With GGA-PBEsol, we obtain for the (100) surface plane of BeZn3Te4 (I-42m) (8.9 Å film) a valence band maximum below the vacuum level of 5.40 eV.
With HISS, we obtain for a slab model of the (110) surface of BaPdTe (about 11 Å thick (on the ordered crystal's own axes), with Ca for the outermost Ba) a valence band maximum below the vacuum level of 4.54 eV.